Computed values

r2SCAN+rVV10 gives a surface Si atom (bonded to 3 N, and to O of the adsorbate; 0.2 Å below the adsorbate-free surface's top heavy atom) beside reacted O2 (turned into HO2 (with H from the slab, on Si)) on β-Si3N4(0001) with 6.0 Si-H and 6.0 NH per nm² (coverage 0.67 × 10¹⁴ cm⁻²) (remark: other products may be lower) a shortest Si–N bond length of 1.70 Å, a longest Si–N bond length of 1.74 Å and a Si–O bond length to the adsorbate of 1.67 Å. r2SCAN+rVV10 predicts that a substrate-free ZrO2 film 5 cation layers thick, cut parallel to the (111) plane of the non-polar Pbcn crystal (indexed in a 5.0 × 5.6 × 5.2 Å basis, double-sided HF adsorption, 1 per side per 48 Å² cell) (remark: not checked against measurements; the Pbcn crystal isn't quite a minimum; it may have no barrier to the lower form; sensitive to the arrangement of H; only metastable) has a ⟨M–F⟩ bond length of 2-coordinated F at the lower-vacuum-level termination of 2.19 Å, a mean Bader partial charge of F with cation coordination number 2 at the lower-vacuum-level termination of -0.79 e, a ⟨M–O⟩ bond length of 2-coordinated O at the lower-vacuum-level termination of 2.00 Å, a mean Bader partial charge of O with cation coordination number 2 at the lower-vacuum-level termination of -1.28 e, a ⟨M–O⟩ bond length of 3-coordinated O at the lower-vacuum-level termination of 2.13 Å and a mean Bader partial charge of O with cation coordination number 3 at the lower-vacuum-level termination of -1.34 e. LAK on r2SCAN geometries predicts that an O atom (bonded to 3 Ga; to 4 Ga without the defect; 3.79 Å from the defect) at an O vacancy holding one H (charge +1; as H on metal; the missing O was bonded to 3 Ga; nearest metals Ga at 1.8 Å, Ga at 2.0 Å, Ga at 2.1 Å, Ga at 3.1 Å and Ga at 3.6 Å) in amorphous In-Ga oxide (In:Ga = 1:5) (remark: such values missed their lab check; a learned potential made the glass) has a C_Q (e²qQ/h) of ¹⁷O of 4.90 MHz. r2SCAN with half a core hole gives an O atom (neighbours In at 2.09 Å (which has 5 O), In at 2.18 Å (6 O), In at 2.22 Å (6 O), In at 2.27 Å (6 O)) in amorphous In2O3 (defect-free, quenched sample 7, 1 eV broadening, energy scale calibrated to ZnO's measured peak) (remark: such values missed their lab check; a learned potential made the glass) an oxygen K-edge XAS onset (0.25 Mb cross-section threshold) of 531.73 eV, an O K-edge XAS centroid (528–548 eV) of 538.09 eV, a position of the 1st of 2 absorption peaks at the O K edge of 533.7 eV and an O K-edge absorption peak energy (2nd of 2 peaks) of 538.5 eV. ωB97X-D3(BJ) predicts that the gas-phase oxidative addition Ru(Me-amd)2(CO) + Si2H6 → Ru(Me-amd)2(SiH3)2(CO) (Me-amd: N,N'-dimethylacetamidinate) (remark: a species has a lower, rearranged form; the bond is only partly broken in the product) has a Si···Si separation in the product (cleaved bond) of 2.66 Å, a Mayer bond order of the broken Si–Si bond in the product of 0.32, a shorter new Ru-Si bond length in the product of 2.38 Å, a Mayer bond order of the shorter newly formed Ru-Si bond in the product of 0.80, a Ru-Si bond distance in the product (longer new bond) of 2.41 Å and a ruthenium–silicon Mayer bond order, longer new bond in the product of 0.71. r2SCAN on HSE06 geometries gives the selenium-sulfur pair (Se_Si–S_Si) in Si (charge +1, spin 1/2, about C3v symmetry, nucleus: Si with 3 Si at 2.33 to 2.35 Å and 1 Se at 2.41 Å, 4.77 Å from the atom with the most spin, mean of 3 alike) (remark: probably depends on the cell's size; sensitive to the k-mesh; the isotropic part lacks core polarization) a Si-29 contact hyperfine constant of -15.2 MHz and a b(²⁹Si) (A∥ = a + 2b) of -4.82 MHz. LAK on r2SCAN geometries predicts that a Ga atom (bonded to 4 O; 3.10 Å from the defect) at an O vacancy holding one H (charge +1; as H on metal; the missing O was bonded to 3 Ga; nearest metals Ga at 1.8 Å, Ga at 2.2 Å, Ga at 2.3 Å, Ga at 3.1 Å and Ga at 3.6 Å) in amorphous-phase Ga2O3 (remark: such values missed their lab check; a learned potential made the glass) has a gallium-71 quadrupolar coupling C_Q of -12.2 MHz. HSE06 on r2SCAN geometries gives an O atom (bonded to 3 In; 3.13 Å from the defect) at interstitial H (charge +1; as a hydroxyl; nearest metals Zn at 2.3 Å, In at 2.6 Å, In at 2.7 Å, In at 2.8 Å and In at 3.0 Å) in amorphous indium zinc oxide with an atomic In:Zn ratio of 2:1 (remark: such values missed their lab check; a learned potential made the glass) a C_Q (e²qQ/h) of ¹⁷O of 5.22 MHz.